Formula, Symmetry, Method, Result
Ag7TeSe3, Cm, r2SCAN meta-GGA, formation energy -0.1 eV/atom
UNa5O5, C2/m, r2SCAN+U, electron mass (along b) 0.71 m_e; electron mass (at 4° from c) 0.73 m_e; electron mass (at 4° from the normal to the bc plane) 0.99 m_e